WC predicts that ZrRuSi [P-62m] (+1.5% uniaxial strain along [11-20]) has an average DOS within approximately ±0.2 eV of the Fermi level of 0.482 states/eV per atom.
HSE06+D3(BJ) gives SSnTaTe$_3$ [P3m1] an average DOS within approximately ±0.2 eV of the Fermi level of 0.570 states/eV per atom.
vdW-DF2 gives Sb$_2$ZnZr$_6$ [P-62m] an average DOS within approximately ±0.2 eV of the Fermi level of 0.708 states/eV per atom.
vdW-DF-cx predicts that MgIn2SiSe6 [R-3] has an average DOS within approximately ±0.2 eV of the Fermi level of 0.083 states/eV per atom.
r2SCAN meta-GGA gives CuInPdZr [F-43m] an average DOS within approximately ±0.2 eV of the Fermi level of 0.373 states/eV per atom, an average band velocity magnitude at E$_F$ of 4.899 10⁵ m/s, a G$_{VRH}$ of 43.50 GPa, a modulus of elasticity (Hill average) of 118.3 GPa, a C$_{11}$ of 168.3 GPa and a C$_{12}$ of 127.5 GPa.
HSE06 hybrid DFT gives AlCa$_5$Pb$_4$ [P4/mmm] (pressurized to 1 GPa) an average DOS within approximately ±0.2 eV of the Fermi level of 0.318 states/eV per atom.
DFT-LDA gives Ge$_6$MoTi$_2$ [C222] an average DOS within approximately ±0.2 eV of the Fermi level of 0.316 states/eV per atom.
SCAN predicts that CrMn3Ni2 [Amm2] (at 12 GPa) has an average DOS within approximately ±0.2 eV of the Fermi level of 1.179 states/eV per atom.